Simulation summary

With r²SCAN+rVV10, we obtain for H₆Li₂MnO₆ (space group R3, rhombohedral) (remark: the magnetic order is undecided) a magnetization M of 0.20 μB/atom.
Calculations on CoLiMnSb (space group F4̄3m, cubic) with PBE yield a max. atomic moment of 3.43 μB, a μ_0M_s of 0.84 T, a Fermi-level spin polarization magnitude of 100 % and a lowest energy among non-FM spin configurations, referenced to FM of 82 meV per magnetic atom.